Calculated properties

We ran PBE on Co3RuSi8 [Pm-3m, no. 221] (remark: doubtful: it includes the strain energy of another functional's geometry) and found that its alloy formation enthalpy from the Fm-3m parent compounds CoSi2 and RuSi2 is 8.358 meV atom⁻¹.